Relaxed structures from a DFT study of these cases:
- a 2-atom Fe cluster on Si(111), with one CH3 on each top Si atom
- a single Fe adatom on Si(111), with one CH3 on each top Si atom
- a 3-atom Fe cluster on Si(111), with one CH3 on each top Si atom
- a 4-atom Fe cluster on Si(111), with one CH3 on each top Si atom
- a 5-atom Fe cluster on Si(111), with one CH3 on each top Si atom
- a 6-atom Fe cluster on Si(111), with one CH3 on each top Si atom

They can include metastable forms and reference structures, such as a clean host or a free molecule. Learned potentials proposed many of the starting structures, and made any amorphous part.

A slab (C9Fe6H36Si54, net moment 20 μB), relaxed in r2SCAN+rVV10 with the first 27 atoms held:
105
Lattice="11.531 0 0 -5.7655 9.9861 0 0 0 29.4" pbc="T T F"
H 1.919 1.111 2
H 5.762 1.111 2
H 9.606 1.111 2
H -0.003 4.44 2
H 3.841 4.44 2
H 7.684 4.44 2
H -1.925 7.769 2
H 1.919 7.769 2
H 5.762 7.769 2
Si 1.919 1.111 3.496
Si 5.762 1.111 3.496
Si 9.606 1.111 3.496
Si -0.003 4.44 3.496
Si 3.841 4.44 3.496
Si 7.684 4.44 3.496
Si -1.925 7.769 3.496
Si 1.919 7.769 3.496
Si 5.762 7.769 3.496
Si 3.841 0.002 4.28
Si 7.684 0.002 4.28
Si 11.528 0.002 4.28
Si 1.919 3.33 4.28
Si 5.762 3.33 4.28
Si 9.606 3.33 4.28
Si -0.003 6.659 4.28
Si 3.841 6.659 4.28
Si 7.684 6.659 4.28
Si 7.685 0.002 6.628
Si 11.528 0.001 6.628
Si 1.918 3.33 6.627
Si 5.764 3.328 6.627
Si 9.607 3.33 6.628
Si -3.842 6.662 6.625
Si -0.005 6.661 6.626
Si 3.842 6.661 6.627
Si -1.925 9.983 6.626
Si -0.003 2.22 7.414
Si 3.841 2.216 7.403
Si 7.686 2.22 7.414
Si -1.924 5.55 7.413
Si 1.917 5.551 7.405
Si 5.768 5.551 7.4
Si -3.847 8.878 7.416
Si -0.002 8.879 7.416
Si 3.841 8.879 7.415
Si 3.841 2.201 9.748
Si 5.781 5.557 9.745
Si -0.003 2.219 9.762
Si 7.687 2.219 9.764
Si -1.924 5.551 9.761
Si 1.908 5.556 9.752
Si -3.846 8.878 9.767
Si -0.002 8.877 9.765
Si 3.841 8.877 9.764
Si 3.849 4.437 10.47
Si 1.916 1.111 10.559
Si 5.767 1.111 10.557
Si 9.608 1.109 10.558
Si -0.005 4.437 10.552
Si 7.69 4.437 10.555
Si -1.924 7.768 10.559
Si 1.921 7.77 10.56
Si 5.762 7.769 10.558
C 3.863 4.435 12.392
C 1.911 1.104 12.463
C 5.755 1.124 12.463
C 9.607 1.109 12.463
C -0.005 4.442 12.458
C 7.696 4.443 12.461
C -1.925 7.769 12.463
C 1.91 7.776 12.464
C 5.755 7.75 12.463
H 4.492 3.608 12.746
H 2.822 4.305 12.735
H 4.267 5.395 12.742
H 0.9 0.964 12.848
H 8.306 3.625 12.849
H -1.019 4.334 12.849
H 8.107 5.378 12.847
H 2.531 0.295 12.855
H 6.349 0.3 12.864
H 10.201 0.282 12.856
H 4.741 1.023 12.855
H 8.593 1.009 12.855
H 2.289 2.041 12.88
H 10.027 2.038 12.855
H 6.174 2.053 12.855
H 0.597 3.623 12.859
H 6.692 4.33 12.873
H 0.409 5.373 12.851
H 6.359 6.93 12.855
H -1.314 6.955 12.857
H 2.504 6.959 12.883
H 4.743 7.635 12.858
H -2.936 7.65 12.855
H 0.895 7.669 12.853
H -1.523 8.706 12.853
H 2.319 8.71 12.853
H 6.16 8.681 12.864
Fe 3.584 4.482 14.722
Fe 1.371 4.459 15.971
Fe 2.978 6.044 16.294
Fe 3.189 3.241 16.612
Fe 4.803 4.826 16.924
Fe 2.595 4.799 18.201

A slab (C9Fe6H36Si54, net moment 14.5 μB), relaxed in r2SCAN+rVV10 with the first 27 atoms held:
105
Lattice="11.531 0 0 -5.7655 9.9861 0 0 0 29.4" pbc="T T F"
H 1.919 1.111 2
H 5.762 1.111 2
H 9.606 1.111 2
H -0.003 4.44 2
H 3.841 4.44 2
H 7.684 4.44 2
H -1.925 7.769 2
H 1.919 7.769 2
H 5.762 7.769 2
Si 1.919 1.111 3.496
Si 5.762 1.111 3.496
Si 9.606 1.111 3.496
Si -0.003 4.44 3.496
Si 3.841 4.44 3.496
Si 7.684 4.44 3.496
Si -1.925 7.769 3.496
Si 1.919 7.769 3.496
Si 5.762 7.769 3.496
Si 3.841 0.002 4.28
Si 7.684 0.002 4.28
Si 11.528 0.002 4.28
Si 1.919 3.33 4.28
Si 5.762 3.33 4.28
Si 9.606 3.33 4.28
Si -0.003 6.659 4.28
Si 3.841 6.659 4.28
Si 7.684 6.659 4.28
Si 0.016 0.001 6.608
Si 5.76 3.327 6.631
Si 9.591 3.332 6.627
Si 1.936 3.356 6.635
Si 3.829 6.616 6.628
Si -3.84 6.657 6.639
Si -0.015 6.66 6.644
Si -1.912 9.975 6.642
Si 1.876 9.97 6.612
Si 0.007 2.231 7.337
Si 3.831 8.86 7.262
Si 3.845 2.208 7.425
Si 7.673 2.198 7.398
Si -1.927 5.542 7.447
Si 5.771 5.547 7.424
Si -3.839 8.877 7.43
Si 1.895 5.569 7.483
Si -0.012 8.856 7.496
Si 3.677 9.148 9.518
Si 0.044 2.207 9.653
Si 7.716 2.153 9.739
Si 3.887 2.183 9.78
Si -1.924 5.52 9.81
Si 5.761 5.511 9.774
Si -3.791 8.878 9.795
Si 1.889 5.548 9.862
Si 0.073 8.826 9.885
Fe 5.725 9.913 10.249
Si 7.679 4.367 10.54
Si -0.026 4.348 10.588
Si 3.83 4.42 10.565
Si -1.907 7.751 10.637
Si 1.962 1.155 10.667
Si 5.816 7.644 10.727
Si 9.685 1.23 10.781
Fe 1.938 9.953 10.807
Si 5.693 1.086 10.872
Si 1.851 7.587 11.123
Fe 3.945 8.591 11.665
Fe 7.728 1.663 12.308
C -0.167 4.035 12.465
C 7.684 4.246 12.451
C 3.819 4.602 12.459
C -2.105 7.782 12.537
C 1.897 1.22 12.567
H -0.583 3.033 12.615
H 0.058 6.53 12.602
C 5.747 7.478 12.65
C 5.134 1.392 12.711
H 3.7 5.664 12.688
H 4.34 2.13 12.786
H 8.536 3.642 12.818
H 6.743 3.837 12.838
C 1.038 6.961 12.784
H -3.078 8.197 12.796
H 0.875 1.009 12.891
H 2.982 4.07 12.913
H 4.736 4.26 12.938
H 7.804 5.22 12.933
H 2.546 0.46 13.003
H 2.186 2.187 12.979
H 0.799 4.074 12.967
H -0.831 4.742 12.963
H 5.789 6.441 12.983
H -2.041 6.787 12.979
H -1.34 8.4 13.007
Fe 2.075 9.271 13.03
H 4.768 0.445 13.114
Fe 9.732 0.632 13.095
H 6.52 8.065 13.142
H 1.673 6.193 13.228
H 4.796 7.875 13.157
H 5.926 1.692 13.428
H 0.854 7.704 13.591
C 10.548 0.736 14.904
H -0.496 1.711 15.028
H 5.549 9.945 15.014
H 9.822 0.614 15.713

A slab (C9Fe6H36Si54, net moment 8 μB), relaxed in r2SCAN+rVV10 with the first 27 atoms held:
105
Lattice="11.531 0 0 -5.7655 9.9861 0 0 0 29.4" pbc="T T F"
H 1.919 1.111 2
H 5.762 1.111 2
H 9.606 1.111 2
H -0.003 4.44 2
H 3.841 4.44 2
H 7.684 4.44 2
H -1.925 7.769 2
H 1.919 7.769 2
H 5.762 7.769 2
Si 1.919 1.111 3.496
Si 5.762 1.111 3.496
Si 9.606 1.111 3.496
Si -0.003 4.44 3.496
Si 3.841 4.44 3.496
Si 7.684 4.44 3.496
Si -1.925 7.769 3.496
Si 1.919 7.769 3.496
Si 5.762 7.769 3.496
Si 3.841 0.002 4.28
Si 7.684 0.002 4.28
Si 11.528 0.002 4.28
Si 1.919 3.33 4.28
Si 5.762 3.33 4.28
Si 9.606 3.33 4.28
Si -0.003 6.659 4.28
Si 3.841 6.659 4.28
Si 7.684 6.659 4.28
Si 1.931 9.629 6.52
Si 11.472 0.027 6.638
Si 1.927 3.194 6.56
Si 9.502 3.314 6.633
Si 0.115 6.593 6.579
Si 3.749 6.596 6.608
Si 3.904 0.059 6.652
Si 5.851 3.382 6.682
Si -3.808 6.777 6.699
Si -0.083 2.272 7.395
Si 3.919 2.301 7.437
Si -1.887 5.554 7.444
Si 5.756 5.673 7.444
Si -3.838 9.063 7.474
Si 3.897 8.852 7.637
Si 2.061 5.187 7.719
Fe 1.86 7.581 7.695
Si -0.067 8.888 7.654
Si 7.675 2.296 7.845
Fe 7.676 0.044 8.677
Fe 0.003 5.628 8.795
Si 0.002 3.318 9.528
Si 3.738 3.183 9.648
Si 5.629 6.504 9.683
Si 2.009 6.842 9.818
Fe 0.102 8.107 9.821
Fe 3.834 8.162 9.786
Si -3.853 9.743 9.77
Si 5.836 0.392 9.913
Si 9.538 0.391 9.9
Si -1.8 6.597 9.854
Si 7.689 3.439 9.951
Fe 1.964 4.636 10.001
Si 1.855 2.084 10.483
Si 7.673 5.713 10.633
Si 5.722 8.848 10.733
Si -1.835 8.946 10.72
Si 5.673 2.549 10.837
Si 9.704 2.546 10.812
Si 3.805 5.753 10.875
Si 1.944 8.983 10.915
Si 0.198 6.019 11.094
C 1.827 2.132 12.39
C 7.698 5.751 12.533
C 5.845 8.926 12.626
C -1.935 9.049 12.615
C 5.574 2.573 12.731
C 9.808 2.569 12.711
H 2.2 3.106 12.718
H 2.467 1.362 12.823
H 0.823 2.01 12.791
C 3.875 5.811 12.77
C 1.947 9.378 12.766
H 4.272 0.007 12.947
H 8.335 4.947 12.907
H 6.699 5.618 12.95
H -3.429 6.695 12.902
H 8.302 0.282 12.995
C 0.037 5.866 12.979
H 6.397 8.071 13.019
H -2.956 9.004 12.996
H -5.17 9.829 12.957
H 10.323 1.689 13.1
H 6.256 1.827 13.144
H 4.568 2.363 13.095
H 8.797 2.575 13.124
H -1.204 3.456 13.076
H 5.882 3.547 13.114
H 2.903 6.136 13.147
H 4.635 6.499 13.142
H -1.353 8.244 13.066
H 4.845 8.911 13.065
H 4.07 4.82 13.183
H 0.935 9.511 13.153
H 0.523 4.955 13.333
H -1.004 5.865 13.302
H 2.408 8.537 13.291
H 0.537 6.721 13.443

A slab (C9Fe6H36Si54, net moment 6 μB), relaxed in r2SCAN+rVV10 with the first 27 atoms held:
105
Lattice="11.531 0 0 -5.7655 9.9861 0 0 0 29.4" pbc="T T F"
H 1.919 1.111 2
H 5.762 1.111 2
H 9.606 1.111 2
H -0.003 4.44 2
H 3.841 4.44 2
H 7.684 4.44 2
H -1.925 7.769 2
H 1.919 7.769 2
H 5.762 7.769 2
Si 1.919 1.111 3.496
Si 5.762 1.111 3.496
Si 9.606 1.111 3.496
Si -0.003 4.44 3.496
Si 3.841 4.44 3.496
Si 7.684 4.44 3.496
Si -1.925 7.769 3.496
Si 1.919 7.769 3.496
Si 5.762 7.769 3.496
Si 3.841 0.002 4.28
Si 7.684 0.002 4.28
Si 11.528 0.002 4.28
Si 1.919 3.33 4.28
Si 5.762 3.33 4.28
Si 9.606 3.33 4.28
Si -0.003 6.659 4.28
Si 3.841 6.659 4.28
Si 7.684 6.659 4.28
Si -3.896 6.964 6.522
Si -0.036 0.09 6.57
Si 7.597 0.057 6.622
Si 1.993 3.3 6.617
Si 3.868 6.674 6.599
Si -1.919 9.98 6.632
Si 5.846 3.342 6.673
Si -1.964 3.474 6.662
Si -0.029 6.565 6.697
Si -0.091 2.313 7.423
Si 3.74 8.967 7.358
Si 7.787 2.218 7.54
Si 2.002 5.494 7.471
Si 4.062 2.11 7.586
Fe -1.946 7.847 7.621
Fe 1.879 1.261 7.726
Si 5.779 5.474 7.651
Fe 5.69 7.856 7.72
Si 0.18 8.736 7.678
Si -3.894 9.034 7.687
Si -1.989 5.492 7.954
Fe 7.517 6.653 8.72
Fe 4.771 6.185 9.648
Si 4.529 8.543 9.625
Si 0.672 1.835 9.695
Fe -4.815 9.429 9.708
Si 2.539 5.201 9.771
Si -2.757 8.281 9.843
Si 4.435 1.844 9.911
Si 8.303 1.851 9.86
Si 6.691 5.014 10.035
Si 0.757 8.474 9.966
Si -1.176 5.077 10.147
Si 10.312 0.703 10.543
Si 6.408 0.73 10.702
Si 0.798 3.945 10.742
Si 4.53 4.083 10.702
Si 2.744 7.362 10.675
Si 2.606 0.597 10.781
Si 6.472 7.396 10.807
Si 8.49 3.902 11.017
Si -1.006 7.28 11.012
C 10.29 0.695 12.445
C 6.406 0.739 12.607
C 0.863 3.896 12.641
C 4.508 4.037 12.605
C 2.788 7.409 12.572
C 2.685 0.647 12.681
C 6.775 7.26 12.681
H 9.276 0.656 12.845
H -0.754 1.59 12.836
H 5.08 9.814 12.808
C 8.447 3.802 12.915
C -0.974 7.309 12.91
H 3.219 8.345 12.928
H 5.409 0.536 13
H 6.74 1.696 13.008
H 1.47 3.072 13.016
H 4.992 3.131 12.976
H -0.146 3.785 13.044
H 3.49 4.052 12.997
H 1.275 4.83 13.028
H 5.039 4.902 13.008
H 7.194 6.296 12.977
H 3.393 6.588 12.958
H 1.782 7.322 12.986
H -4.111 8.059 13.046
H -2.527 9.764 13.047
H 1.311 9.949 12.984
H 1.679 0.599 13.105
H 3.183 1.544 13.054
H 5.805 7.36 13.179
H 8.999 2.943 13.296
H 7.422 3.743 13.285
H -2.631 4.705 13.329
H -0.316 6.527 13.296
H -1.976 7.12 13.3
H -0.628 8.266 13.301

A slab (C9Fe6H36Si54, net moment 10 μB), relaxed in r2SCAN+rVV10 with the first 27 atoms held:
105
Lattice="11.531 0 0 -5.7655 9.9861 0 0 0 29.4" pbc="T T F"
H 1.919 1.111 2
H 5.762 1.111 2
H 9.606 1.111 2
H -0.003 4.44 2
H 3.841 4.44 2
H 7.684 4.44 2
H -1.925 7.769 2
H 1.919 7.769 2
H 5.762 7.769 2
Si 1.919 1.111 3.496
Si 5.762 1.111 3.496
Si 9.606 1.111 3.496
Si -0.003 4.44 3.496
Si 3.841 4.44 3.496
Si 7.684 4.44 3.496
Si -1.925 7.769 3.496
Si 1.919 7.769 3.496
Si 5.762 7.769 3.496
Si 3.841 0.002 4.28
Si 7.684 0.002 4.28
Si 11.528 0.002 4.28
Si 1.919 3.33 4.28
Si 5.762 3.33 4.28
Si 9.606 3.33 4.28
Si -0.003 6.659 4.28
Si 3.841 6.659 4.28
Si 7.684 6.659 4.28
Si 0.022 0.047 6.617
Si 7.625 0.063 6.615
Si 1.925 3.292 6.628
Si 5.74 3.331 6.65
Si -0.057 6.613 6.61
Si 3.713 6.779 6.584
Si -1.847 9.895 6.602
Si 9.525 3.331 6.664
Si 7.602 6.644 6.655
Si 3.849 2.086 7.381
Si 1.867 5.546 7.368
Si 5.572 5.602 7.382
Si 0.052 8.802 7.444
Si -3.761 8.917 7.432
Si 3.801 9.007 7.368
Si -0.018 2.248 7.468
Si -1.873 5.544 7.623
Si 7.694 2.143 7.66
Fe 7.569 4.481 7.663
Fe 5.792 7.857 8.063
Fe 3.928 4.216 8.341
Fe -3.316 6.837 8.986
Fe 4.467 6.339 9.519
Fe 6.319 3.125 9.588
Si 6.567 5.36 9.608
Si 4.16 2.123 9.721
Si 2.178 5.402 9.659
Si 4.088 8.722 9.69
Si -3.654 8.979 9.739
Si 0.279 2.145 9.81
Si 0.176 8.682 9.782
Si 8.099 1.678 9.944
Si -1.747 5.241 9.963
Si 6.219 7.499 10.519
Si -1.742 7.576 10.549
Si 2.189 7.611 10.485
Si 2.25 1.13 10.621
Si 0.328 4.345 10.641
Si 4.57 4.323 10.637
Si 10.096 0.815 10.724
Si 6.048 0.871 10.662
Si 8.077 3.872 10.89
C 2.208 7.621 12.388
C 6.184 7.597 12.423
C -1.807 7.657 12.448
C 2.182 1.085 12.517
C 0.346 4.339 12.541
C 4.185 4.264 12.493
C 10.05 0.818 12.621
C 5.91 0.861 12.557
H 3.118 4.399 12.678
C 8.014 4.039 12.781
H 6.588 6.671 12.84
H 2.857 6.832 12.774
H -2.784 7.367 12.832
H 1.204 7.469 12.789
H 5.147 7.685 12.752
H -4.778 8.438 12.822
H 2.576 8.576 12.765
H -1.571 8.655 12.819
H 2.757 0.245 12.906
H 4.873 0.905 12.894
H 1.155 0.976 12.864
H 2.59 2.004 12.942
H 4.504 3.321 12.94
H 1.006 3.567 12.938
H -0.661 4.146 12.918
H 0.673 5.302 12.937
H -1.068 6.967 12.861
H 10.659 0.017 13.041
H 9.025 0.689 12.975
H 6.435 1.722 12.973
H 10.422 1.77 13.005
H 4.714 5.082 12.988
H 0.592 9.939 12.965
H 6.983 4.003 13.137
H 8.456 4.987 13.097
H 8.567 3.233 13.27

A slab (C9Fe6H36Si54, net moment 11.5 μB), relaxed in r2SCAN+rVV10 with the first 27 atoms held:
105
Lattice="11.531 0 0 -5.7655 9.9861 0 0 0 29.4" pbc="T T F"
H 1.919 1.111 2
H 5.762 1.111 2
H 9.606 1.111 2
H -0.003 4.44 2
H 3.841 4.44 2
H 7.684 4.44 2
H -1.925 7.769 2
H 1.919 7.769 2
H 5.762 7.769 2
Si 1.919 1.111 3.496
Si 5.762 1.111 3.496
Si 9.606 1.111 3.496
Si -0.003 4.44 3.496
Si 3.841 4.44 3.496
Si 7.684 4.44 3.496
Si -1.925 7.769 3.496
Si 1.919 7.769 3.496
Si 5.762 7.769 3.496
Si 3.841 0.002 4.28
Si 7.684 0.002 4.28
Si 11.528 0.002 4.28
Si 1.919 3.33 4.28
Si 5.762 3.33 4.28
Si 9.606 3.33 4.28
Si -0.003 6.659 4.28
Si 3.841 6.659 4.28
Si 7.684 6.659 4.28
Si 3.76 0.075 6.6
Si 7.574 0.077 6.596
Si -1.869 3.286 6.643
Si 1.971 3.346 6.628
Si 3.794 6.641 6.645
Si 7.617 6.614 6.65
Si -0.118 6.688 6.602
Si -5.725 9.982 6.62
Si 5.758 3.359 6.654
Si 3.762 8.965 7.225
Si -1.977 5.501 7.438
Si -0.12 8.928 7.357
Si 0.1 2.2 7.464
Si 7.712 2.254 7.464
Si 1.73 5.585 7.526
Si -3.737 8.801 7.515
Si 3.928 2.188 7.55
Fe 3.707 4.5 7.735
Si 5.818 5.492 7.764
Fe 5.618 7.832 7.801
Fe 1.959 7.879 8.206
Fe -5.367 9.689 9.201
Fe 0.567 6.274 9.519
Fe 4.427 6.263 9.625
Si 4.052 8.572 9.581
Si 2.491 4.951 9.714
Si 0.268 8.726 9.666
Si 0.283 2.048 9.818
Si 8.023 1.971 9.79
Si -1.553 5.302 9.75
Si 4.203 2.045 9.9
Si -3.386 8.647 9.875
Si 6.469 5.3 10.04
Si 9.927 0.767 10.52
Si 2.279 0.904 10.643
Si 6.122 0.867 10.63
Si 2.392 7.199 10.579
Si -1.461 7.492 10.629
Si 0.493 4.218 10.699
Si 6.162 7.564 10.684
Si 8.273 4.08 10.803
Si 4.455 4.204 10.863
C 9.91 0.807 12.423
C 2.294 7.605 12.431
C 2.175 0.937 12.543
C 6.117 0.869 12.532
C -1.505 7.551 12.526
C 0.41 4.203 12.595
C 6.092 7.7 12.584
H 1.695 8.495 12.625
C 8.283 4.098 12.701
H 10.922 0.732 12.82
H 9.489 1.753 12.768
C 4.308 4.176 12.759
H 3.547 9.985 12.844
H 1.532 0.143 12.924
H 5.462 0.091 12.926
H 7.117 0.709 12.935
H 5.755 1.831 12.902
H 1.798 1.892 12.911
H -2.107 6.729 12.918
H 1.817 6.765 12.943
H -0.499 7.467 12.942
H 3.289 7.748 12.856
H -1.947 8.486 12.876
H 5.51 8.555 12.928
H 3.174 0.791 12.96
H -0.07 3.3 12.976
H 1.419 4.253 13.01
H -0.143 5.071 12.958
H 5.629 6.796 12.986
H -4.433 7.784 13.001
H 3.728 3.32 13.108
H 7.636 3.306 13.084
H -2.252 3.96 13.118
H 3.818 5.09 13.102
H 7.893 5.054 13.058
H 5.295 4.134 13.228

A slab (C9Fe6H36Si54, net moment 7.5 μB), relaxed in r2SCAN+rVV10 with the first 27 atoms held:
105
Lattice="11.531 0 0 -5.7655 9.9861 0 0 0 29.4" pbc="T T F"
H 1.919 1.111 2
H 5.762 1.111 2
H 9.606 1.111 2
H -0.003 4.44 2
H 3.841 4.44 2
H 7.684 4.44 2
H -1.925 7.769 2
H 1.919 7.769 2
H 5.762 7.769 2
Si 1.919 1.111 3.496
Si 5.762 1.111 3.496
Si 9.606 1.111 3.496
Si -0.003 4.44 3.496
Si 3.841 4.44 3.496
Si 7.684 4.44 3.496
Si -1.925 7.769 3.496
Si 1.919 7.769 3.496
Si 5.762 7.769 3.496
Si 3.841 0.002 4.28
Si 7.684 0.002 4.28
Si 11.528 0.002 4.28
Si 1.919 3.33 4.28
Si 5.762 3.33 4.28
Si 9.606 3.33 4.28
Si -0.003 6.659 4.28
Si 3.841 6.659 4.28
Si 7.684 6.659 4.28
Si 0.018 0.11 6.604
Si 7.764 0.105 6.642
Si 5.733 3.286 6.64
Si -1.874 3.358 6.649
Si 7.726 6.544 6.559
Si 3.816 6.579 6.564
Si 0.009 6.806 6.644
Si 3.772 0.006 6.661
Si 1.858 3.37 6.662
Si 5.765 5.527 7.349
Si -1.843 5.591 7.435
Si 1.87 5.622 7.454
Si 3.854 8.69 7.537
Si 0.035 9.075 7.479
Si 3.775 2.363 7.611
Si 7.718 2.439 7.588
Fe 9.608 1.011 7.731
Si 0.014 2.307 7.725
Fe 1.905 0.909 7.788
Si -3.544 8.493 7.78
Fe 5.896 8.963 8.626
Si 5.82 6.405 9.544
Fe -0.017 1.098 9.722
Si -1.966 6.234 9.721
Fe 3.876 7.637 9.695
Si 1.985 6.198 9.758
Si 0.057 9.507 9.819
Si 3.789 9.911 9.794
Si 3.855 2.965 9.915
Si 7.679 2.973 9.899
Si -3.761 9.944 9.899
Fe -3.821 7.66 10.047
Si 0.012 3.28 10.098
Si 5.777 1.785 10.633
Si 3.964 5.262 10.642
Si 7.653 5.26 10.646
Si 2.008 8.509 10.725
Si -0.011 5.484 10.788
Si -1.886 8.582 10.768
Si 9.615 2.049 10.928
Si 5.751 8.617 10.931
Si 1.907 2.085 10.978
C 5.778 1.745 12.539
C 3.937 5.24 12.547
C 7.609 5.252 12.547
C 1.919 8.517 12.622
C 0.005 5.464 12.683
C -1.825 8.573 12.67
C 9.538 2.039 12.827
C 5.657 8.796 12.817
H 6.433 0.969 12.936
H 4.774 1.58 12.932
C 1.984 2.052 12.878
H 6.131 2.707 12.917
H 4.463 4.372 12.949
H 8.17 4.403 12.943
H 2.907 5.205 12.906
H 6.584 5.181 12.912
H 4.4 6.143 12.948
H -3.484 6.169 12.947
H 0.617 4.628 13.028
H -1.371 7.657 13.049
H 2.466 7.671 13.042
H 0.895 8.503 12.998
H 2.395 9.431 12.988
H -1.009 5.321 13.062
H 0.41 6.38 13.111
H -2.843 8.623 13.062
H -1.259 9.417 13.067
H 2.512 1.167 13.237
H 10.16 1.235 13.223
H 8.52 1.901 13.193
H -1.612 2.979 13.231
H 4.64 8.984 13.164
H -5.226 9.605 13.158
H 0.972 2.032 13.29
H 2.495 2.932 13.272
H 6.009 7.866 13.272

A slab (C9Fe6H36Si54, net moment 1 μB), relaxed in PBEsol with the first 27 atoms held:
105
Lattice="11.531 0 0 -5.7655 9.9861 0 0 0 29.4" pbc="T T F"
H 1.919 1.111 2
H 5.762 1.111 2
H 9.606 1.111 2
H -0.003 4.44 2
H 3.841 4.44 2
H 7.684 4.44 2
H -1.925 7.769 2
H 1.919 7.769 2
H 5.762 7.769 2
Si 1.919 1.111 3.496
Si 5.762 1.111 3.496
Si 9.606 1.111 3.496
Si -0.003 4.44 3.496
Si 3.841 4.44 3.496
Si 7.684 4.44 3.496
Si -1.925 7.769 3.496
Si 1.919 7.769 3.496
Si 5.762 7.769 3.496
Si 3.841 0.002 4.28
Si 7.684 0.002 4.28
Si 11.528 0.002 4.28
Si 1.919 3.33 4.28
Si 5.762 3.33 4.28
Si 9.606 3.33 4.28
Si -0.003 6.659 4.28
Si 3.841 6.659 4.28
Si 7.684 6.659 4.28
Si 0.13 0.015 6.609
Si 7.542 0.004 6.618
Si 3.729 0.081 6.599
Si 9.607 3.251 6.623
Si 1.93 3.415 6.597
Si 5.722 3.368 6.638
Si -0.243 6.658 6.612
Si 7.532 6.673 6.627
Si 3.835 6.617 6.68
Si 3.868 8.976 6.963
Si -0.143 8.867 7.341
Si 0.076 2.238 7.434
Si 7.664 2.212 7.432
Si -2.106 5.465 7.386
Si 3.858 2.226 7.499
Si 1.733 5.72 7.489
Si -3.757 8.829 7.592
Fe 3.651 4.513 7.694
Si 5.74 5.509 7.747
Fe 5.672 7.825 7.686
Fe 2.228 7.992 8.131
Fe 0.512 6.269 9.334
Fe -5.356 9.79 9.294
Si 4.147 8.661 9.357
Fe 4.249 6.4 9.459
Si 2.438 4.94 9.606
Si 0.361 8.717 9.559
Si 7.966 1.987 9.747
Si -1.637 5.363 9.677
Si 0.227 2.119 9.761
Si 4.105 2.154 9.851
Si -3.362 8.716 9.886
Si 6.355 5.44 9.984
Si 2.298 7.265 10.367
Si 9.918 0.821 10.457
Si 6.032 0.889 10.53
Si 2.184 0.971 10.622
Si 0.41 4.314 10.589
Si -1.433 7.499 10.566
Si 6.03 7.706 10.582
Si 8.171 4.143 10.695
Si 4.392 4.358 10.816
C 2.232 7.711 12.207
C 9.841 0.841 12.358
C 6.002 0.91 12.433
H 1.58 8.572 12.42
C 2.11 1.034 12.523
C 0.325 4.302 12.486
C -1.449 7.545 12.468
C 5.96 7.778 12.485
C 8.174 4.178 12.591
H 3.239 7.903 12.604
H 9.386 1.787 12.692
C 4.206 4.354 12.709
H 1.815 6.834 12.731
H 9.234 0.016 12.76
H 5.288 0.172 12.831
H 10.851 0.777 12.789
H 5.687 1.908 12.783
H -1.89 8.493 12.814
H 1.462 0.236 12.919
H 6.996 0.699 12.858
H 3.122 0.89 12.936
H 1.732 2.002 12.885
H -0.142 3.376 12.858
H 1.34 4.371 12.908
H -0.256 5.162 12.853
H 7.882 5.179 12.946
H -2.058 6.722 12.873
H 5.512 6.85 12.875
H -0.431 7.466 12.879
H 6.98 7.868 12.897
H 5.368 8.629 12.854
H 7.453 3.446 12.987
H 3.605 3.493 13.04
H 9.169 3.943 13
H 3.713 5.279 13.048
H 5.191 4.296 13.201

A slab (C9Fe6H36Si54, net moment 1.5 μB), relaxed in rev-vdW-DF2 with the first 27 atoms held:
105
Lattice="11.531 0 0 -5.7655 9.9861 0 0 0 29.4" pbc="T T F"
H 1.919 1.111 2
H 5.762 1.111 2
H 9.606 1.111 2
H -0.003 4.44 2
H 3.841 4.44 2
H 7.684 4.44 2
H -1.925 7.769 2
H 1.919 7.769 2
H 5.762 7.769 2
Si 1.919 1.111 3.496
Si 5.762 1.111 3.496
Si 9.606 1.111 3.496
Si -0.003 4.44 3.496
Si 3.841 4.44 3.496
Si 7.684 4.44 3.496
Si -1.925 7.769 3.496
Si 1.919 7.769 3.496
Si 5.762 7.769 3.496
Si 3.841 0.002 4.28
Si 7.684 0.002 4.28
Si 11.528 0.002 4.28
Si 1.919 3.33 4.28
Si 5.762 3.33 4.28
Si 9.606 3.33 4.28
Si -0.003 6.659 4.28
Si 3.841 6.659 4.28
Si 7.684 6.659 4.28
Si 0.145 0.015 6.607
Si 3.741 0.167 6.633
Si 9.629 3.251 6.646
Si 1.964 3.378 6.603
Si -0.223 6.667 6.608
Si 3.895 6.693 6.647
Si 1.776 9.98 6.638
Si 5.743 3.374 6.673
Si 7.577 6.687 6.662
Si 3.885 9.032 7.103
Si -2.061 5.464 7.434
Si -0.161 8.888 7.39
Si 0.109 2.224 7.465
Si 7.698 2.189 7.487
Fe 3.608 4.565 7.537
Si 1.771 5.83 7.53
Si 3.923 2.272 7.707
Si -3.7 8.84 7.652
Si 5.749 5.507 7.784
Fe 5.728 7.831 7.759
Fe 2.345 7.977 8.328
Fe 0.603 6.197 9.435
Si 4.249 8.574 9.509
Fe -5.214 9.619 9.488
Si 2.587 4.764 9.551
Fe 4.344 6.296 9.551
Si 0.449 8.651 9.606
Si -1.538 5.283 9.735
Si 8.058 1.902 9.816
Si 0.348 1.989 9.81
Si 4.239 1.998 10.029
Si -3.226 8.622 9.975
Si 6.437 5.327 10.058
Si 2.391 7.097 10.495
Si 10.014 0.748 10.572
Si 0.566 4.195 10.613
Si 6.17 0.779 10.68
Si -1.327 7.415 10.668
Si 6.142 7.564 10.748
Si 2.305 0.856 10.79
Si 8.271 4.059 10.755
Si 4.488 4.249 10.94
C 2.344 7.563 12.339
C 9.957 0.789 12.483
C 0.501 4.194 12.522
H 1.677 8.409 12.546
C 6.205 0.784 12.593
C -1.356 7.462 12.578
C 2.228 0.901 12.702
C 8.281 4.122 12.66
C 6.106 7.609 12.662
H 3.348 7.788 12.721
H 9.521 1.736 12.832
C 4.307 4.26 12.842
H 10.973 0.71 12.893
H 0.021 3.282 12.905
H 1.516 4.25 12.94
H -0.062 5.064 12.889
H 1.958 6.689 12.888
H -1.788 8.412 12.926
H 3.589 9.954 12.894
H 5.506 0.045 13.008
H 7.207 0.575 12.994
H 5.898 1.777 12.957
H 7.948 5.112 13.005
H -1.974 6.645 12.977
H -0.345 7.368 12.998
H -4.397 7.69 13.05
H 1.608 0.083 13.095
H 3.243 0.788 13.113
H 1.82 1.85 13.076
H 7.594 3.368 13.07
H -2.246 3.936 13.069
H 5.664 6.684 13.059
H 5.532 8.461 13.053
H 3.702 3.406 13.179
H 3.828 5.186 13.19
H 5.292 4.188 13.328
